First-principles data

- monoclinic Sr2Ge3O8 in C2/m, No. 12: a calculation of effective masses (r2SCAN on HSE06's structure, without spin-orbit coupling) electron effective mass for density of states calculations 0.38 m_e, m*_DOS,h 8.19 m_e, mean hole effective mass mh* 4.30 m_e, minimum energy separation to the next conduction band for states near the CBM 3.24 eV, electron effective mass in the lightest direction 0.31 m_e, electron effective mass in the heaviest direction 0.48 m_e
- cubic In2Ge2O7 in Fd-3m, No. 227: r²SCAN electron effective mass for density of states calculations 0.23 m_e, m*_DOS,h 13.67 m_e, minimum energy separation to the next conduction band for states near the CBM 3.26 eV, electron effective mass in the lightest direction 0.23 m_e, electron effective mass in the heaviest direction 0.23 m_e, energy separation between the CBM and the opposite-spin conduction band edge 0.00 eV
- rhombohedral MgAl2Se4 (magnesium aluminum selenide) in R-3m, No. 166: r2SCAN+rVV10 electron effective mass for density of states calculations 0.21 m_e, m*_DOS,h 5.33 m_e, minimum energy separation to the next conduction band for states near the CBM 0.41 eV, electron effective mass in the lightest direction 0.18 m_e, electron effective mass in the heaviest direction 0.34 m_e, energy separation between the CBM and the opposite-spin conduction band edge 0.00 eV
- B20 RuGe: a calculation of effective masses (r2SCAN on HSE06's structure, without spin-orbit coupling) electron effective mass for density of states calculations 18.08 m_e, m*_DOS,h 5.85 m_e, mean hole effective mass mh* 2.01 m_e, minimum energy separation to the next conduction band for states near the CBM 0.00 eV, electron effective mass in the lightest direction 1.89 m_e, electron effective mass in the heaviest direction 1.89 m_e